Crystal  System  Method  Remark  Base-10 logarithm of the equilibrium fractional coverage of the intact adsorbate at 250 °C, without reactions
amorphous HfO2 surface bearing 6.7 OH groups per nm²  HfCl4 adsorbed on a full inhibitor layer of FC6H4NH2 (bound by FC6H4NH2 + OH* → C6H5NF* + H2O; 3.3 per nm²), less one molecule per cell,, 10 Pa gas pressure, 1.19 nm² cell  transition-state theory on rev-vdW-DF2//r2SCAN+rVV10  not checked against measurements; one patch of a glass that a learned potential made; with estimated vibrations  0.0